{"compound": "IrYSi3", "space_group": "I4mm", "method": "LDA", "N(E) within ~0.4 eV of EF [states/eV per atom]": 0.299}
{"compound": "Nb2Si3C5", "space_group": "P3m1", "system": "neutral C vacancy (site 2 of 5), 40-atom cell", "method": "r²SCAN+rVV10", "N(E) within ~0.4 eV of EF [states/eV per atom]": 0.342}